Simulation summary

[rVV10] SnHgSe2 (P-6m2): average DOS within approximately ±0.2 eV of the Fermi level = 0.232 states/eV per atom